Calculated properties

formula & symmetry & case & method & result \\
\hline
Ba2Mg(BO3)2 & R-3m & (01-15) surface, ending in O over 2 O & r²SCAN & outward shift δz of outer O atoms with respect to mid-slab -0.03 Å \\
SbSe$_{3}$Si(0001) surface & R$\bar{3}$ & 3 Se termination above Si & r2SCAN+rVV10 & outward shift δz of outer Se atoms with respect to mid-slab 0.01 Å \\
tetragonal Ruddlesden-Popper Hf$_{2}$O$_{7}$Sr$_{3}$(110) surface & I4/mmm & half a layer of O termination above Sr$_{3}$Hf$_{2}$O$_{3}$ & r²SCAN & outward shift δz of outer O atoms with respect to mid-slab -0.52 Å \\
InAsS3 & Pnma & (001) surface, ending in S over As & r2SCAN+rVV10 & outward shift δz of outer S atoms with respect to mid-slab 0.06 Å \\